{"formula": "Ca3V2H4Si2O8", "sg": "P-1", "xc": "r²SCAN", "net magnetic moment [μB/atom]": 0.0}
{"formula": "Nd3BeAlS7 (10-10) surface", "sg": "P63", "xc": "r²SCAN", "surface energy [J/m2]": 0.6}
{"formula": "KAg2VO4", "sg": "C2/c", "case": "(10-1) surface, against: CdTe", "xc": "r2SCAN+rVV10", "remark": "about 1.1 eV more on a face of like energy", "semilocal ionisation energy [eV]": 4.08, "semilocal electron affinity [eV]": 2.07}
{"formula": "LaAg2AlS4", "sg": "I222", "xc": "r2SCAN+rVV10", "bulk modulus [GPa]": 64}
{"formula": "Cs16PbTh7Se24", "sg": "Cm", "xc": "HSE", "volume [Å³/atom]": 39}
{"formula": "CaFe2Al8Si2 (001) surface", "sg": "Cmcm", "case": "nonmagnetic calculation", "xc": "r²SCAN", "surface energy [J/m2]": 1.2}
{"formula": "NiP", "sg": "Cmcm", "xc": "r²SCAN", "formation energy [eV/atom]": -0.4}
{"formula": "CdSnAsP", "sg": "I212121", "xc": "HSE", "computed least direct gap [eV]": 0.75}
{"formula": "ScPb", "sg": "I41/amd", "case": "neutral Sc monovacancy, Sc-rich conditions", "xc": "r²SCAN", "formation energy [eV]": 2.0}
{"formula": "full-Heusler Li2CaSn", "xc": "r²SCAN", "volume [Å³/atom]": 21}
{"formula": "NaSr6O6F", "sg": "P1", "xc": "GGA-PBEsol", "shear modulus [GPa]": 49, "Young's modulus [GPa]": 121}
{"formula": "TaNi2Te2", "sg": "Pnma", "xc": "r²SCAN", "net magnetic moment [μB/atom]": 0.0}